DFT results

compound & symmetry & functional & remark & formation energy from the elements [eV per atom] & experimental value \\
\hline
Ta₅Nb₃N₈ & Amm2, No. 38 & r2SCAN & - & -1.27 & - \\
BPSe₄ & I4̄, No. 82 & optB86b-vdW & doubtful: it includes the strain energy of another functional's geometry & -0.06 & - \\
vanadium sesquioxide (V₂O₃) & C2/m, No. 12 & r2SCAN & - & -2.47 & V2O3 (R-3c): formation enthalpy -290 kcal/mol (298 K) \\
MgCu₂GeO₄ & I4̄, No. 82 & vdW-DF-C09 & - & -1.41 & - \\
Mg₄ZnIn₅ & P1̄, No. 2 & PBEsol+D3(BJ) & doubtful: it includes the strain energy of another functional's geometry & -0.07 & - \\
PtAg₂Cu₄ & R3m, No. 160 & MACE-MPA-0 (machine-learned potential) & - & 0.02 & - \\
Ag₃AuIn₄O₈ & R3̄m, No. 166 & r2SCAN & - & -1.24 & - \\
Sr₂Ga₃ & Cmcm, No. 63 & BLYP & doubtful: it includes the strain energy of another functional's geometry & -0.56 & - \\
ZrVO₄ & C2/m, No. 12 & HSE06 & - & -3.08 & - \\
Ti₂Rh & I4/mmm, No. 139 & optB86b-vdW & doubtful: it includes the strain energy of another functional's geometry & -0.63 & - \\
In₃GaTe₁₀ & Cm, No. 8 & BEEF-vdW & doubtful: it includes the strain energy of another functional's geometry & -0.21 & - \\
InCdTiCl₆ & P312, No. 149 & HSE06 & - & -1.46 & - \\
Zn₄SeTe₂S & Cm, No. 8 & PET-OMat-S (machine-learned potential) & - & -0.57 & - \\
Pt₂NiCu₃ & C2/m, No. 12 & r2SCAN & - & -0.12 & - \\
MoZnInF₆ & P312, No. 149 & PBEsol & - & -2.06 & - \\
CuCd₂GaTe₄ & I4̄2m, No. 121 & LDA & doubtful: it includes the strain energy of another functional's geometry & -0.26 & - \\